{"compound": "NbV3C4", "space_group": "Pm-3m", "method": "DFT (PBEsol)", "remark": "without LO-TO splitting", "top zone-centre optical mode [1/cm]": 736}
{"compound": "W2Ru2CuAl3", "space_group": "P4mm", "method": "PET-MAD-S 1.6 (machine-learned potential)", "remark": "without LO-TO splitting", "top zone-centre optical mode [1/cm]": 354}
{"compound": "TaVAsP", "space_group": "Imm2", "method": "PET-OMat-S (machine-learned potential)", "remark": "without LO-TO splitting", "top zone-centre optical mode [1/cm]": 376}
{"compound": "BaRhSi3", "space_group": "I4mm", "method": "DFT (PBEsol)", "remark": "without LO-TO splitting", "top zone-centre optical mode [1/cm]": 322}
{"compound": "Al6WO12", "space_group": "R-3", "system": "at 6 GPa", "method": "DFT (PBEsol)", "remark": "without LO-TO splitting", "top zone-centre optical mode [1/cm]": 901}
{"compound": "CsRbPb2STe2", "space_group": "Cm", "method": "DFT (PBEsol)", "remark": "without LO-TO splitting", "top zone-centre optical mode [1/cm]": 235}
{"compound": "InTi5", "space_group": "P-6m2", "system": "at 10 GPa", "method": "DFT (PBEsol)", "remark": "without LO-TO splitting", "top zone-centre optical mode [1/cm]": 295}
{"compound": "Li2PbSSe2", "space_group": "Cmc2_1", "method": "PBE0-1/3", "remark": "without LO-TO splitting", "top zone-centre optical mode [1/cm]": 343}
{"compound": "Ba3B2Ti3O12", "space_group": "P-62m", "system": "+1.6% biaxial strain in the (0001) plane, other dimensions held", "method": "DFT (PBEsol)", "remark": "without LO-TO splitting", "top zone-centre optical mode [1/cm]": 1278}
{"compound": "W8Hg", "space_group": "I4/mmm", "system": "on the lattice of Ta8Hg", "method": "PET-MAD-S 1.6 (machine-learned potential)", "remark": "without LO-TO splitting", "top zone-centre optical mode [1/cm]": 207}
{"compound": "Cu2CdSiSe2Te2", "space_group": "C2", "method": "DFT (r2SCAN)", "remark": "without LO-TO splitting", "top zone-centre optical mode [1/cm]": 382}
{"compound": "M'-YTaO4", "space_group": "P2/c", "system": "+4.5% shear strain between [010] and [100]", "method": "DFT (r2SCAN)", "remark": "without LO-TO splitting", "top zone-centre optical mode [1/cm]": 818, "experimental value": "unstrained YTaO4 (M' (modified monoclinic), P2/c): highest zone-centre phonon = 818 cm⁻¹ (powder, Raman-active modes only, Raman spectroscopy)"}